Calculations on FeRuRhGe (F-43m) with PBEsol (remark: without LO-TO splitting) yield a highest phonon wavenumber at q = 0 (without LO–TO splitting) of 226 1/cm.

With r²SCAN+D4, we obtain for Na2Bi2O2SSe (P4mm) (remark: without LO-TO splitting) a highest phonon wavenumber at q = 0 (without LO–TO splitting) of 453 1/cm.

Calculations on Cr3Si (trichromium silicide) (Pm-3n) ((110) biaxial strain, ε = -3.6%) with PET-OMat-S (machine-learned potential) (remark: without LO-TO splitting) yield a highest phonon wavenumber at q = 0 (without LO–TO splitting) of 488 1/cm.

With PBEsol, we obtain for MgCdZn5Se7 (R3m) (remark: without LO-TO splitting) a highest phonon wavenumber at q = 0 (without LO–TO splitting) of 324 1/cm.